Simulation summary

thiophene adsorbed on amorphous SiO2 with 2.1 OSiMe3 and 2.1 OH per nm² (coverage 0.69 × 10¹⁴ cm⁻², molecular state) was studied in r2SCAN+rVV10 (remark: not checked against measurements; one small patch, and a learned potential made the glass; the surface is metastable, as it has a lower form), where its adsorption energy (negative if bound) equals -0.49 eV.